{"compound": "bare Ru(0001)", "system": "one impact of a neutral 5 eV H atom, incident along the normal, on a line that passes 0.77 Å from Ru at the top and 1.30 Å from Ru 2.0 Å below the top, slab at 0 K, depths below the host's highest atom, negative above it", "method": "r2SCAN molecular dynamics", "remark": "one trajectory, not a mean; leaves out the loss to the electrons, which may be larger", "E_k(slab) after 0.3 fs [eV]": 0.00, "E_k(slab) after 2.1 fs [eV]": 0.00, "E_k(slab) after 3.8 fs [eV]": 0.00, "E_k(slab) after 6 fs [eV]": 0.01, "E_k(slab) after 8.1 fs [eV]": 0.10, "E_k(slab) after 9.8 fs [eV]": 0.11}
{"compound": "bare Mo(110)", "system": "one impact of a neutral 50 eV Ar atom, incident along the normal, on a line that passes 1.56 Å from Mo at the top and 1.68 Å from Mo at the top, slab at 0 K, depths below the host's highest atom, negative above it", "method": "r2SCAN molecular dynamics", "remark": "one trajectory, not a mean", "E_k(slab) after 0.8 fs [eV]": 0.00, "E_k(slab) after 5 fs [eV]": 0.00, "E_k(slab) after 9.2 fs [eV]": 0.00, "E_k(slab) after 13.4 fs [eV]": 0.00, "E_k(slab) after 17.7 fs [eV]": 0.04, "E_k(slab) after 22.4 fs [eV]": 0.71}
{"compound": "bare Si(111), with adatoms and rest atoms (2×2)", "system": "one impact of a neutral 50 eV Ar atom, normal incidence, b = 1.28 Å and 1.35 Å to Si atoms at 1.3 Å and 1.8 Å below the top respectively, T_s = 0 K, depth counted from the highest atom of the host, positive below", "method": "r2SCAN molecular dynamics", "remark": "one trajectory, not a mean", "E_k(slab) after 23 fs [eV]": 6.23, "E_k(slab) after 28.8 fs [eV]": 14.12, "E_k(slab) after 58.7 fs [eV]": 19.73, "E_k(slab) after 202 fs [eV]": 7.57, "E_k(slab) after 328 fs [eV]": 8.21, "E_k(slab) after 496 fs [eV]": 6.34}
{"compound": "adsorbate-free Cu(111)", "system": "one impact of a neutral 25 eV Kr atom, incidence: normal, aim offset: 0.1 Å from the highest Cu, impact parameters: 0.10 Å (Cu, top) and 1.36 Å (Cu, 2.1 Å below top), slab: 0 K, depth origin: highest host atom (negative = above)", "method": "r2SCAN molecular dynamics", "remark": "one trajectory, not a mean", "E_k(slab) after 584.5 fs [eV]": 2.95}